Q: What does HSE06@PBE give for a sheet of BiSbSe2Te (space group R3m) (2 layers)?
A: The conduction band minimum below the vacuum level is 4.5 eV.

Experimentally, CdSnAs2 (I-42d) has an electron affinity of 4.9 eV.
Task: estimate the DFT (r2SCAN) result for the (110) face of chalcopyrite cadmium tin arsenide (8.7 Å film).
Answer: conduction band minimum below the vacuum level 4.3 eV

Q: What does HSE06@PBE give for the (110) surface of LiSi2N3 (space group Cmc21) (13.8 Å film)?
A: The conduction band minimum below the vacuum level is 1.4 eV.

Task: estimate the DFT (PBE) result for the (11-20) face of InGaNAs (space group P3m1) (7.5 Å film).
Answer: conduction band minimum below the vacuum level 4.4 eV

Q: What does PBEsol+D3(BJ) give for the (010) surface of Al6As4SbP (space group Cm) (6.1 Å film)?
A: The conduction band minimum below the vacuum level is 5.1 eV.

Q: What does DFT (r2SCAN) give for the (010) face of ZnCd₂Hg₃S₃Te₃ (space group Cm) (19.5 Å film)?
A: The conduction band minimum below the vacuum level is 5.0 eV.

As measured, BN (cubic, F-43m) has an electron affinity of -0.3 eV.
Task: estimate the hybrid DFT (HSE06) result for the (110) face of cubic boron nitride (8.9 Å film).
Answer: conduction band minimum below the vacuum level 3.8 eV

Measurements on ZrO2 (phase not stated) find an electron affinity of 2.4 eV.
Task: estimate the DFT (PBEsol) result for the (100) surface of ZrO2 (space group P42/nmc) (5.4 Å film).
Answer: conduction band minimum below the vacuum level 2.2 eV

Q: What does HSE06@PBE give for the (111) surface of Cs2SnI6 (space group Fm-3m) (20.9 Å film)?
A: The conduction band minimum below the vacuum level is 5.2 eV.

Task: estimate the revPBE result for the (001) face of GeSiN₂O (space group P2₁) (9.6 Å film).
Answer: conduction band minimum below the vacuum level 3.4 eV

Task: estimate the DFT (PBE) result for a sheet of Pb3Bi5SbTe12.
Answer: conduction band minimum below the vacuum level 4.4 eV

Task: estimate the DFT (LDA) result for the (010) face of Sc₂TiSiO₇ (space group Cm) (4.3 Å film).
Answer: conduction band minimum below the vacuum level 2.4 eV

Q: What does DFT (r2SCAN) give for the (010) face of In₂GaAs₂Sb (space group Imm2) (12.9 Å film)?
A: The conduction band minimum below the vacuum level is 3.9 eV.

Q: What does DFT (PBEsol) give for the (010) face of ordered Cd₀.₇₅Zn₀.₂₅Se (space group Cm) (8.4 Å film)?
A: The conduction band minimum below the vacuum level is 4.2 eV.

Task: estimate the LAK result for a (001) film of NaAsF6 (about 8 Å thick (on the ordered crystal's own axes), with Br for the outermost F).
Answer: conduction band minimum below the vacuum level 4.1 eV

Q: What does PBE+rVV10L give for a 2D sheet of In₂SbI (remark: doubtful)?
A: The conduction band minimum below the vacuum level is 3.9 eV.